{"formula": "ZnIn2", "sg": "I4/mcm, No. 140", "xc": "GGA-PBE", "D(E) averaged from about 0.2 eV below to about 0.2 eV above E_F [states/eV per atom]": 0.399}
{"formula": "NiW", "case": "thin (110)-oriented layer, about 9 Å thick", "xc": "GGA-PBE", "D(E) averaged from about 0.2 eV below to about 0.2 eV above E_F [states/eV per atom]": 0.896}
{"formula": "CuZnO2(11-20) slab", "sg": "P3m1, No. 156", "case": "4.8 Å film", "xc": "PBE+U", "D(E) averaged from about 0.2 eV below to about 0.2 eV above E_F [states/eV per atom]": 0.636}
{"formula": "W3Re", "sg": "Immm", "case": "(010) surface, 6.6 Å film", "xc": "DFT-LDA", "D(E) averaged from about 0.2 eV below to about 0.2 eV above E_F [states/eV per atom]": 0.813}
{"formula": "titanium", "case": "thin (10-10)-oriented layer, about 13 Å thick, with Ta for the outermost Ti", "xc": "GGA-PBE", "D(E) averaged from about 0.2 eV below to about 0.2 eV above E_F [states/eV per atom]": 1.417}
{"formula": "Mg3Cu5", "sg": "Amm2", "case": "(010) surface, 6.0 Å film", "xc": "DFT-LDA", "remark": "doubtful: the k-mesh, or the interpolation on it, may be too coarse", "D(E) averaged from about 0.2 eV below to about 0.2 eV above E_F [states/eV per atom]": 0.414}
{"formula": "EuCd2As2(0001) slab", "sg": "P-3m1, No. 164", "case": "21.3 Å film", "xc": "r²SCAN", "remark": "doubtful", "D(E) averaged from about 0.2 eV below to about 0.2 eV above E_F [states/eV per atom]": 0.104, "spin polarization near the Fermi level [%]": 80.77}
{"formula": "titanium digermanide", "case": "thin (001)-oriented layer, about 11 Å thick, with Mo for the outermost Ti", "xc": "r²SCAN", "D(E) averaged from about 0.2 eV below to about 0.2 eV above E_F [states/eV per atom]": 0.664}
{"formula": "CoAg", "sg": "P-6m2", "case": "(11-20) surface, 6.8 Å film", "xc": "RPBE", "D(E) averaged from about 0.2 eV below to about 0.2 eV above E_F [states/eV per atom]": 1.137, "spin polarization near the Fermi level [%]": -68.82, "highest spin moment of any atom [μB]": 1.935}
{"formula": "Zr3CN2", "sg": "P-3m1", "case": "(10-10) surface, 11.3 Å film", "xc": "DFT-LDA", "D(E) averaged from about 0.2 eV below to about 0.2 eV above E_F [states/eV per atom]": 0.336}
{"formula": "Li2AuNiO4(100) slab", "sg": "I-4m2, No. 119", "case": "4.3 Å film", "xc": "r²SCAN", "remark": "doubtful", "D(E) averaged from about 0.2 eV below to about 0.2 eV above E_F [states/eV per atom]": 0.228}
{"formula": "MoSi2-type Hf2Cu", "sg": "I4/mmm", "case": "(110) surface, 4.4 Å film", "xc": "DFT-LDA", "D(E) averaged from about 0.2 eV below to about 0.2 eV above E_F [states/eV per atom]": 1.337}
{"formula": "TiMoN(100) slab", "sg": "Imma, No. 74", "case": "6.2 Å film", "xc": "optB88-vdW", "D(E) averaged from about 0.2 eV below to about 0.2 eV above E_F [states/eV per atom]": 0.772}
{"formula": "Hf2ZrCN2(110) slab", "sg": "I4mm, No. 107", "case": "9.1 Å film", "xc": "r²SCAN", "D(E) averaged from about 0.2 eV below to about 0.2 eV above E_F [states/eV per atom]": 0.189}
{"formula": "1T-tantalum disulfide", "case": "two-dimensional structure, 4 layers", "xc": "DFT-LDA", "D(E) averaged from about 0.2 eV below to about 0.2 eV above E_F [states/eV per atom]": 0.470}
{"formula": "Nb2RhGa(110) slab", "sg": "Pmmm, No. 47", "case": "4.6 Å film", "xc": "PW91", "D(E) averaged from about 0.2 eV below to about 0.2 eV above E_F [states/eV per atom]": 1.139}
{"formula": "rocksalt niobium monocarbide(001) slab", "sg": "Fm-3m, No. 225", "case": "13.5 Å film", "xc": "r²SCAN", "D(E) averaged from about 0.2 eV below to about 0.2 eV above E_F [states/eV per atom]": 0.320}
{"formula": "niobium(311) slab", "case": "4.5 Å film", "xc": "PW91", "D(E) averaged from about 0.2 eV below to about 0.2 eV above E_F [states/eV per atom]": 1.307}
{"formula": "PtPdSi2", "sg": "Pmc21", "case": "(010) surface, 12.2 Å film", "xc": "GGA-PBE", "D(E) averaged from about 0.2 eV below to about 0.2 eV above E_F [states/eV per atom]": 0.446}
{"formula": "cobalt aluminide", "sg": "P-6m2, No. 187", "xc": "GGA-PBEsol", "D(E) averaged from about 0.2 eV below to about 0.2 eV above E_F [states/eV per atom]": 0.666, "mean Fermi speed [10⁵ m/s]": 4.407, "spin polarization near the Fermi level [%]": -11.64, "highest spin moment of any atom [μB]": 0.626}
{"formula": "Ni2Cu3", "sg": "C2/m", "xc": "GGA-PBE", "remark": "doubtful", "D(E) averaged from about 0.2 eV below to about 0.2 eV above E_F [states/eV per atom]": 0.753}
{"formula": "Cu3Ni", "case": "(111) film, about 8 Å thick, with Pt for the outermost Cu", "xc": "GGA-PBE", "remark": "doubtful", "D(E) averaged from about 0.2 eV below to about 0.2 eV above E_F [states/eV per atom]": 0.992}
{"formula": "TiNbSi4", "sg": "Amm2, No. 38", "xc": "GGA-PBE", "D(E) averaged from about 0.2 eV below to about 0.2 eV above E_F [states/eV per atom]": 0.416}
{"formula": "TaV(100) slab", "sg": "P2_1/m, No. 11", "case": "11.0 Å film", "xc": "GGA-PBE", "D(E) averaged from about 0.2 eV below to about 0.2 eV above E_F [states/eV per atom]": 1.584}
{"formula": "Sc2Pt3Si2", "sg": "Pbam", "case": "(010) surface, 4.3 Å film", "xc": "GGA-PBE", "D(E) averaged from about 0.2 eV below to about 0.2 eV above E_F [states/eV per atom]": 0.658}
{"formula": "nickel disilicide(111) slab", "sg": "Fm-3m, No. 225", "case": "6.2 Å film", "xc": "GGA-PBE", "D(E) averaged from about 0.2 eV below to about 0.2 eV above E_F [states/eV per atom]": 0.443}
{"formula": "niobium dioxide(001) slab", "sg": "C2/m, No. 12", "case": "6.3 Å film", "xc": "GGA-PBEsol", "D(E) averaged from about 0.2 eV below to about 0.2 eV above E_F [states/eV per atom]": 0.413}
{"formula": "In5P3Bi2", "sg": "I-4m2, No. 119", "xc": "revPBE", "remark": "doubtful", "D(E) averaged from about 0.2 eV below to about 0.2 eV above E_F [states/eV per atom]": 0.025}
{"formula": "Al", "sg": "Fm-3m", "case": "(001) surface, 10.0 Å film", "xc": "GGA-PBEsol", "D(E) averaged from about 0.2 eV below to about 0.2 eV above E_F [states/eV per atom]": 0.474}
{"formula": "CoFe", "case": "thin (010)-oriented layer, about 10 Å thick ({110} on the underlying cubic axes), with Ru for the outermost Fe", "xc": "GGA-PBEsol", "D(E) averaged from about 0.2 eV below to about 0.2 eV above E_F [states/eV per atom]": 1.245, "spin polarization near the Fermi level [%]": -36.25, "highest spin moment of any atom [μB]": 2.566}
{"formula": "WP", "sg": "I41md", "case": "(110) surface, 4.5 Å film", "xc": "GGA-PBE", "D(E) averaged from about 0.2 eV below to about 0.2 eV above E_F [states/eV per atom]": 0.633}
{"formula": "sodium zinc antimonide", "sg": "P4/nmm, No. 129", "xc": "GGA-PBE", "D(E) averaged from about 0.2 eV below to about 0.2 eV above E_F [states/eV per atom]": 0.110}